a free-standing (0001) film of 7 cation layers cut from wurtzite (P63mc) GaN (2×2 cell, with 3 × (OH⁻ added on the positive face and H⁺ added on the negative face) per 35 Å² cell) was studied in one-shot HSE06 on r²SCAN+rVV10 orbitals and geometries (remark: not checked against measurements; sensitive to the arrangement of H; the k-mesh can miss a band edge), where its EA (bulk band edge, positive polar face) equals 2.58 eV and its E<sub>ea</sub> relative to the bulk conduction-band edge (negatively polarised face) equals 1.62 eV.

Within one-shot HSE06 on r²SCAN+rVV10 orbitals and geometries, a free-standing (112) film of 8 cation layers cut from tetragonal (P42/nmc) HfO2 (indexed on a 3.6 × 3.6 × 5.2 Å cell, with 1 H2O taken up on each face per 36 Å² cell) (remark: not checked against measurements; it may have no barrier to the lower form; sensitive to the arrangement of H; only metastable; the k-mesh can miss a band edge) is found to have an electron affinity from the bulk CBM, averaged over both surfaces of 2.20 eV.

an unsupported 5-cation-layer slab model of the (111) surface of cubic fluorite CeO<sub>2</sub> (Fm-3m) (adsorbate density 3 HF/51 Å² on each face) was studied in r²SCAN+rVV10 (remark: not checked against measurements; sensitive to the arrangement of H; the k-mesh can miss a band edge), where its electron affinity from the bulk CBM, averaged over both surfaces equals 5.78 eV.

Within one-shot HSE06 on r²SCAN+rVV10 orbitals and geometries, an isolated Al<sub>2</sub>O<sub>3</sub>(-201) slab of 6 cation layers built from the θ phase (C2/m) (indices based on a 11.8 × 2.9 × 5.6 Å unit cell, 2×1 supercell, coverage of 2 H<sub>2</sub>O per 41 Å² on each side) (remark: not checked against measurements; sensitive to the arrangement of H; the k-mesh can miss a band edge) is found to have an electron affinity from the bulk CBM, averaged over both surfaces of 2.31 eV.

a free-standing (110) slab of tetragonal (P42/nmc) Hf<sub>0.5</sub>Zr<sub>0.5</sub>O<sub>2</sub> with 6 cation layers (hkl for a, b, c = 3.6, 3.6, 5.2 Å, Hf and Zr on alternating planes, 1 units of 3 O exchanged for 2 N on each face, per 26 Å² cell) was studied in HSE06 on r²SCAN+rVV10 geometries (remark: not checked against measurements; it may have no barrier to the lower form; only metastable; the k-mesh can miss a band edge), where its bulk-based electron affinity of the surface with the higher vacuum level equals 3.17 eV and its bulk-based EA of the surface with the lower E<sub>vac</sub> equals 1.43 eV.

Within one-shot HSE06 on r²SCAN+rVV10 orbitals and geometries, an unsupported 10-cation-layer slab model of the rutile (P42/mnm) TiO<sub>2</sub> (001) surface (2 × (one O → 2 Cl) per face, 2×2 cell, 84 Å²) (remark: not checked against measurements; one-shot gaps come out too wide in this compound; the k-mesh can miss a band edge) is found to have an electron affinity E<sub>vac</sub> − E<sub>C</sub> (avg. of both sides) of 4.84 eV and a calculated energy band gap (counting any surface states) of 3.93 eV.

a freestanding (110)-oriented film of rocksalt AlN (Fm-3m, 10 cation layers thick) (2×2 supercell, 2 H<sub>2</sub>O adsorbed on each surface per 46 Å² cell) was studied in one-shot HSE06 on r²SCAN+rVV10 orbitals and geometries (remark: not checked against measurements; sensitive to the arrangement of H; the k-mesh can miss a band edge), where its electron affinity from the bulk CBM, averaged over both surfaces equals -1.52 eV.